formula	symmetry	system	theory	remark	result
monoclinic Y2WMoGe2C	Cm	-	r2SCAN meta-GGA	-	density of states within about 0.2 eV of the Fermi level 0.253 states/eV per atom
tetragonal Na3NbO8	I-42m	-	r2SCAN meta-GGA	doubtful: two programs disagree under PBEsol	birefringence (extraordinary less ordinary index) 0.050
GaScB2N4	I-4m2	-	DFT-LDA	doubtful: it relaxed to a cell whose proportions differ from the given one's by over 8%	theoretical band gap 0.61 eV
orthorhombic SbNS2Cl6	Immm	-	SOGGA11-X	-	theoretical band gap 4.74 eV
tetragonal Ca3In2O6	I4/mmm	external pressure of 3 GPa	r2SCAN meta-GGA	-	onset of strong absorption (10 per μm) 4.463 eV; reflectance at 589 nm 11.76 %; refractive index at 589 nm 2.044; extinction coefficient at 589 nm 0.000; refractive index at 193 nm 2.417; extinction coefficient at 193 nm 0.834
tetragonal Ag6PNbS8	P-4m2	-	HSE06 hybrid DFT	-	formation energy -0.40 eV per atom
tetragonal Sc5CoGa4	P4/mmm	biaxial ε∥ = -1%, (001) plane	LDA (VWN)	-	theoretical band gap 0.00 eV
monoclinic Pb2H4O2SSe	Pc	-	r2SCAN meta-GGA	-	hole mass (harmonic mean over directions) 0.729 m_e
LiCuBi2O2S2	P-4m2	-	HSE06+D3(BJ)	-	theoretical band gap 1.66 eV
tetragonal Ti2TaW5	P4_2/mmc	-	r2SCAN meta-GGA	-	theoretical band gap 0.00 eV
monoclinic Sc4CoNi3Ga8	Cm	-	HSE06 hybrid DFT	-	formation energy -0.65 eV per atom
rhombohedral Ta3Y2S6	R32	-	r2SCAN meta-GGA	-	formation energy -1.41 eV per atom
Cs2CdGeO4	I-4	-	MACE-MPA-0 (machine-learned potential)	-	bulk modulus 44 GPa
ScAl5B2N8	P3m1	-	PET-OMat-S (machine-learned potential)	-	lowest optical phonon at the zone centre (negative if imaginary) -89.92 cm⁻¹
trigonal SrTeWO6	P3	lattice fixed to that of BaTeWO6	r2SCAN meta-GGA	-	theoretical band gap 3.32 eV
Sr3Ta2TiO9	P-3m1	-	mBEEF	-	formation energy -3.22 eV per atom
tetragonal NpCu4Al8	I4/mmm	biaxial ε∥ = +3%, (001) plane	DFT (PBEsol)	doubtful: the result may have an error that comes from the set-up or the analysis	largest spin moment on one atom 3.691 μB
triclinic MnTiF6	P-1	-3% (010) biaxial strain, out-of-plane dimension fixed	DFT (PBEsol)	doubtful	hole mass (harmonic mean over directions) 1.618 m_e
rhombohedral Lu2GeSe	R-3m	-	r2SCAN meta-GGA	-	bulk modulus 72 GPa
RuCuZn2	Fm-3m	-	MACE-MPA-0 (machine-learned potential)	-	volume 13.3 Å³ per atom
ZrVMo2N4	P-1	-	r2SCAN meta-GGA	-	density 7.912 g/cm³; mean distance to the nearest neighbour 2.124 Å; lattice constant a 5.764 Å; lattice constant b 5.776 Å; lattice constant c 6.306 Å
monoclinic benzene (C6H6)	-	external pressure of 1 GPa	HSE06+D3	-	mean electron effective mass 1.23 electron masses
tetragonal Ta2FeCu	P4/mmm	lattice fixed to that of Hf2FeCu	r2SCAN-L	-	net magnetic moment 0.29 μB per atom
CdMgSeTe	Pmn21	on the lattice of HgMgSeTe	r2SCAN meta-GGA	-	bulk modulus 43 GPa